Calculated properties

Task: estimate the PBEsol result for a (1 1 1)-oriented surface of L12 LaPd₃ (7.2-Å-thick slab).
Answer: average DOS within approximately ±0.2 eV of the Fermi level 0.462 states/eV per atom

Task: estimate the PBE result for a (1 1 0)-oriented surface of Hf₃CN₂ (I4/mmm) (4.6-Å-thick slab).
Answer: average DOS within approximately ±0.2 eV of the Fermi level 0.455 states/eV per atom

Task: estimate the PBE result for a (0 0 1)-oriented surface of MoSi2-type Ti₂Zn (10.7-Å-thick slab).
Answer: average DOS within approximately ±0.2 eV of the Fermi level 1.362 states/eV per atom

Task: estimate the PBEsol result for a film with its surfaces parallel to the (112̄0) planes of CaSi₂ (ca. 12 Å thick, outermost calcium exchanged for lanthanum).
Answer: average DOS within approximately ±0.2 eV of the Fermi level 0.293 states/eV per atom

Task: estimate the revPBE result for a film with its surfaces parallel to the (001) planes of Ag₂Al₃ (about 10 Å thick, orientation given in the ordered crystal's axes, with indium in place of the outermost aluminum) (remark: doubtful).
Answer: average DOS within approximately ±0.2 eV of the Fermi level 0.371 states/eV per atom

Q: What does PBE+D3 give for a (1 1 1)-oriented surface of fcc Ag (11.7-Å-thick slab)?
A: The average DOS within approximately ±0.2 eV of the Fermi level is 0.273 states/eV per atom.

Q: What does PBEsol give for a (0 0 1)-oriented surface of orthorhombic PdGe (9.3-Å-thick slab)?
A: The average DOS within approximately ±0.2 eV of the Fermi level is 0.496 states/eV per atom.

Task: estimate the r2SCAN result for a (0001)-oriented surface of Li₃Ga₂ (R3̄m) (18.4-Å-thick slab).
Answer: average DOS within approximately ±0.2 eV of the Fermi level 0.349 states/eV per atom

Q: What does PBE give for a film with its surfaces parallel to the (0001) planes of TaSi₂ (film thickness ~9 Å)?
A: The average DOS within approximately ±0.2 eV of the Fermi level is 0.727 states/eV per atom.

Q: What does PBEsol give for a (1 0 0)-oriented surface of MgPb (C2/m) (5.5-Å-thick slab) (remark: doubtful)?
A: The average DOS within approximately ±0.2 eV of the Fermi level is 0.465 states/eV per atom.

Task: estimate the RPBE+D3 result for a (112̄0)-oriented surface of CuSi₂P₃ (P3m1) (7.5-Å-thick slab).
Answer: average DOS within approximately ±0.2 eV of the Fermi level 0.496 states/eV per atom

Q: What does PBEsol give for a (1 0 0)-oriented surface of CaIn (I4/mmm) (7.3-Å-thick slab)?
A: The average DOS within approximately ±0.2 eV of the Fermi level is 0.773 states/eV per atom.